First-principles data

Formula	Case	Method	Remark	Result
the aqueous equilibrium [Ru(H2O)6]²⁺ ⇌ [Ru(OH)(H2O)5]⁺ + H⁺	-	ωB97M-V/SMD//B3LYP-D4 with no outer waters and a literature proton hydration energy	this method missed its lab check; the method's mean absolute error on like measurements is 4.1 log units	pKa (25 °C) 8.6; ΔG°_rxn(25 °C) 48.9 kJ mol⁻¹
aqueous-phase conversion of [Ru(C4H4O6)(H2O)4]⁺ to [Ru(C4H3O6)(H2O)3] with release of H2O and H⁺	ligand, in any protonation state: L-tartrate	r²SCAN-D4/SMD//B3LYP-D4 with 12 explicit outer waters	the same calculation in ωB97M-V/SMD missed its lab check; the method's mean absolute error on like measurements is 2.6 log units	pKa (25 °C) 2.0
conversion of aqueous [Bi(H2PO4)(H2O)7]²⁺ to [Bi(H2PO4)(OH)(H2O)4]⁺ and H⁺ accompanied by loss of 2 H2O molecules	ligand, in any protonation state: phosphate	r²SCAN-D4/SMD//B3LYP-D4 with 12 explicit outer waters	the same calculation in ωB97M-V/SMD missed its lab check; the method's mean absolute error on like measurements is 2.6 log units	pKa (25 °C) 3.0
aqueous equilibrium [Hf(H2O)8]⁴⁺ ⇌ [Hf(OH)(H2O)7]³⁺ + H⁺	-	PBE0-D3(BJ)/SMD//B3LYP-D4 with 12 explicit outer waters	the same calculation in ωB97M-V/SMD missed its lab check; the method's mean absolute error on like measurements is 2.2 log units	pKa (25 °C) 0.4
the aqueous equilibrium [Ga(C3H2O4)(H2O)4]⁺ ⇌ [Ga(C3H2O4)(OH)(H2O)3] + H⁺	ligand, in any protonation state: malonate	PBE0-D3(BJ)/SMD//B3LYP-D4 with 12 explicit outer waters	the same calculation in ωB97M-V/SMD missed its lab check; the method's mean absolute error on like measurements is 2.2 log units	pKa (25 °C) 4.5
protolytic equilibrium [Ru(C6H5O7)(H2O)3] ⇌ [Ru(C6H5O7)(OH)(H2O)2]⁻ + H⁺ in aqueous medium	ligand, in any protonation state: citrate	PBE0-D3(BJ)/SMD//B3LYP-D4 with no outer waters and a literature proton hydration energy	the same calculation in ωB97M-V/SMD missed its lab check; the method's mean absolute error on like measurements is 4.1 log units	pKa (25 °C) 5.5
aqueous-phase conversion of [Cu(NO3)(H2O)5]⁺ to [Cu(NO3)(OH)(H2O)3] with release of H2O and H⁺	ligand, in any protonation state: nitrate	r²SCAN-D4/SMD//B3LYP-D4 with no outer waters and a literature proton hydration energy	the same calculation in ωB97M-V/SMD missed its lab check; the method's mean absolute error on like measurements is 4.0 log units	pKa (25 °C) 4.5
the aqueous equilibrium [Cu(C5H7O2)(H2O)] ⇌ [Cu(C5H7O2)(OH)]⁻ + H⁺	ligand, in any protonation state: acetylacetonate	ωB97M-V/SMD//B3LYP-D4 with no outer waters and a literature proton hydration energy	this method missed its lab check; the method's mean absolute error on like measurements is 4.1 log units	pKa (25 °C) 11.3; ΔG°_rxn(25 °C) 64.5 kJ mol⁻¹